Computed values

formula; space group; method; result
Au2InGe; R-3m; r2SCAN meta-GGA; "hyperbolic window width 0.00 eV; absorptive part ε2 of the interband dielectric function averaged from 800 to 2500 nm 38"
Ti₃CSbN; P3̄m1; r2SCAN meta-GGA; "real part ε1 of the complex permittivity for 633 nm light -8.5; imaginary part of the dielectric function at 633 nm 14"
K5(PO4)F2; Amm2; r2SCAN meta-GGA; "m*_DOS (electrons) 0.62 mₑ; conduction-band effective DOS at 300 K 1.2e+19 cm⁻³; CB1–CB2 separation 1.89 eV; effective mass of holes 7.5 mₑ; hole density-of-states effective mass 19 mₑ; NV (300 K) 2e+21 cm⁻³"
K₂Li₁₄Zr₃O₁₄; Immm; r2SCAN meta-GGA; "me* along b 0.77 mₑ; electron effective mass along the c axis 1.1 mₑ; electron mass parallel to the a-axis 1.7 mₑ"